According to PBEsol on HSE06 geometries, the S-Al pair (S<sub>C</sub>–Al<sub>C</sub>) in cubic diamond (C) (charge 0, spin 1/2, about Cs symmetry, nucleus: C with 4 C at 1.51 to 1.55 Å, 3.92 Å from the atom with the most spin, mean of 2 alike) has an A<sub>iso</sub>(¹³C) of 30.4 MHz, a dipolar ¹³C hyperfine coupling constant T (A∥ = a<sub>iso</sub> + 2T) of 1.63 MHz and an integrated spin magnetization in the atom's Voronoi volume of 0.020 electrons.
According to r2SCAN on HSE06 geometries, a S-on-Si substitution (S<sub>Si</sub>) in 4H-SiC (4H polytype, charge -1, spin 1/2, on the quasi-cubic site of Si, about Cs symmetry, nucleus: C with 4 Si at 1.88 to 1.89 Å, 2.96 Å from the atom with the most spin, mean of 2 alike) (remark: in a test radical the isotropic part was over 25% off the all-electron value) has an A<sub>iso</sub>(¹³C) of 20.2 MHz and a dipolar ¹³C hyperfine coupling constant T (A∥ = a<sub>iso</sub> + 2T) of 0.29 MHz.